Calculated properties

- Sc2FeGe4Sn2 (No. 139): PBEsol mass density 6.580 g/cm^3, nearest-neighbor distance averaged over all atoms 2.644 Å, length of lattice vector a 4.292 Å, c-axis lattice parameter 18.46 Å, average of the 3 shortest interatomic distances from the Ge site 2.514 Å
- barium lead telluride BaPb2Te3 (No. 164): r2SCAN K0 38 GPa
- CoAu3In3Sn intermetallic (No. 25), collinear AFM, moments changing sign from one (100) plane to the next: optPBE-vdW DOS near EF (about ±0.4 eV) 0.571 states/eV per atom, largest atomic spin magnetic moment 0.000 μ_B
- ReSTe (F-43m), +3% uniaxial strain along [110], other dimensions held: HSE06 calculated minimum direct energy gap 0.938 eV
- Sn2NbSe5S (Cm): MS-PBEl calculated bandgap energy 0.0 eV
- cobalt indium titanium oxide CoIn2TiO6 (No. 146), +2.25% (0001) biaxial strain, out-of-plane dimension fixed: PBEsol (remark: doubtful: the gap is so narrow that the bands may be inverted) directionally averaged hole effective mass (harmonic mean) 4.591 m0
- indium zirconium chloride In2ZrCl6 (No. 164), lattice parameters set to In2TiCl6 values: DD-RSH-CAM calculated minimum direct energy gap 4.276 eV
- strontium tin titanium oxide SrSn3Ti4O12 (No. 38), at 8 gigapascals: r2SCAN (remark: doubtful) electron band mass 0.98 m0
- CoGaAl (P42/mmc), +3% uniaxial strain along [001]: r2SCAN length of lattice vector a 4.050 Å, c-axis lattice parameter 5.394 Å, mass density 5.842 g/cm^3, nearest-neighbor distance averaged over all atoms 2.433 Å, shortest Co nearest-neighbour distance 2.433 Å, d_max from Co to its first coordination shell 2.697 Å
- Fe5CoPd2Ni2 intermetallic (No. 123): PBEsol net magnetic moment μ 1.7 μ_B/atom
- C6H14Cl2N2O2Zn (No. 2), at 3 gigapascals: rVV10 (remark: doubtful) electron band mass 4.06 m0
- MoO2 (Pa-3): WC DOS near EF (about ±0.4 eV) 0.471 states/eV per atom, spin polarization P close to the Fermi level 27.33 %, largest atomic spin magnetic moment 1.285 μ_B
- NaBrF (I4/mmm): PBEsol directionally averaged hole effective mass (harmonic mean) 1.153 m0
- GeBi2Te4 (No. 166), -1% (10-10) biaxial strain: DSH calculated minimum direct energy gap 0.781 eV; vs experiment: unstrained GeBi2Te4 (trigonal, R-3m): band gap 0.19 eV
- rhombohedral KNbO3 (R3m), -3% biaxial strain in the (11-20) plane: WC calculated minimum direct energy gap 2.605 eV
- HfZrNiCo intermetallic (No. 216), lattice parameters set to HfZrRuCo values: PBEsol DOS near EF (about ±0.2 eV) 1.014 states/eV per atom, average Fermi velocity 3.503 10⁵ m/s, spin polarization P close to the Fermi level 1.82 %, shear modulus (VRH average) 38.10 GPa, aggregate Young's modulus Y (VRH) 103.9 GPa, elastic constant C11 176.7 GPa
- Sb2SSeTe (C2/m): vdW-DF2 E_f -0.2 eV atom⁻¹
- zirconium scandium copper silicide ZrScCu2Si2 (No. 11): PET-OMAD-S (machine-learned potential) volume per atom 15 Å3/atom
- Sn3Si2C3 (Fmm2): r2SCAN (remark: doubtful: it relaxed to a cell whose proportions differ from the given one's by over 8%) calculated bandgap energy 0.0 eV
- Ce2O2S (No. 164): optB86b-vdW+U net magnetic moment μ 0.4 μ_B/atom
- Zr2S3Se (No. 42), at 8 gigapascals: GFN1-xTB (tight binding) volume per atom 18 Å3/atom
- MoMnFeZn intermetallic (No. 216), -4.5% (001) biaxial strain: CHGNet 0.3.0 (machine-learned potential) E_strain 4.999 meV/atom, average in-plane stress (tensile positive) 0.395 GPa
- lead tin selenide PbSnSe2 (No. 38), uniaxially strained by +1% along [010]: r²SCAN+rVV10 length of lattice vector a 4.300 Å, b-axis length 4.313 Å, c-axis lattice parameter 11.91 Å, mass density 7.277 g/cm^3, nearest-neighbor distance averaged over all atoms 2.761 Å, shortest Pb nearest-neighbour distance 2.862 Å
- tungsten ruthenium nickel silicide WRuNiSi3 (No. 160): PET-OMat-S (machine-learned potential) K0 168 GPa